First-principles data

We ran BEEF-vdW on the (110) facet of tetragonal Au₂AgZn [P4/mmm] (8.3 Å thick) (remark: doubtful: it includes the strain energy of another functional's geometry) and found that its surface energy γ is 0.8 J m-2.
We ran PET-OMat-S (machine-learned potential) on the (101) surface of MnGaSi [I4/mmm] (8.7 Å film) and found that its surface energy γ is 1.6 J m-2.
We ran PET-MAD-S 1.6 (machine-learned potential) on the (010) surface of MgCdSeTe [Cc] (13.2 Å film) and found that its surface energy γ is 0.4 J m-2.
We ran DFT-HSE06 on the (101) facet of tetragonal CuInSn [P4₂/mmc] (10.9 Å thick) (remark: doubtful: it includes the strain energy of another functional's geometry) and found that its surface energy γ is 0.6 J m-2.